DFT results

We ran r²SCAN on FeAlSi (I4mm) and found that its V/N is 12.1 A^3/atom.
We ran r²SCAN+rVV10 on KSr2YPtZn3 (P-6m2) and found that its V/N is 32.5 A^3/atom.
We ran r²SCAN+U+rVV10 on Mn7Pt2I14 (P-3) and found that its V/N is 32.6 A^3/atom.
We ran r²SCAN+rVV10 on Sr2XeF8 (P4/mnc) and found that its V/N is 16.7 A^3/atom.
When Ba3C11O2 (C2/m) is calculated with r²SCAN, the V/N is 15.7 A^3/atom.
We ran r²SCAN on MgHf2Ti3N6 (C2/m) and found that its V/N is 10.3 A^3/atom.
When Be2AlGeSiN5 (Cc) is calculated with HSEsol, the V/N is 8.9 A^3/atom.
When TaRe2C (I4/mmm) is calculated with r²SCAN, the V/N is 13.2 A^3/atom.
We ran r²SCAN on Gd6CrO12 (R-3) and found that its V/N is 13.7 A^3/atom.
We ran r²SCAN+U on GdFe15InSi15O48 (P1) and found that its V/N is 11.2 A^3/atom.
When Cd2ZnBeTe4 (I-4) is calculated with HSE06+D3, the V/N is 28.4 A^3/atom.
We ran r²SCAN+U on NbVO4 (P21/c) and found that its V/N is 10.8 A^3/atom.
When Sr5Ti4O11(O2)2 (C2/m) is calculated with r²SCAN+U, the V/N is 12.4 A^3/atom.
When Zr4NbMo12SbO48 (P31m) is calculated with r²SCAN+rVV10, the V/N is 15.1 A^3/atom.
We ran r²SCAN on Zr30In4BCBi18 (P31m) (non-spin-polarized) and found that its V/N is 22.6 A^3/atom.
When GeSeS (I212121) is calculated with r²SCAN+rVV10, the V/N is 25.2 A^3/atom.